crystal, space group, theory, result
LiPuN2, I41/amd, DFT (r2SCAN), mean Bader charge (Li) 0.88 e; mean Bader charge (Pu) 2.15 e; mean Bader charge (N) -1.51 e
Sc5Ni2Si, I4/mcm, DFT (r2SCAN), mean Bader charge (Sc) 1.34 e; mean Bader charge (Ni) -2.01 e; mean Bader charge (Si) -2.51 e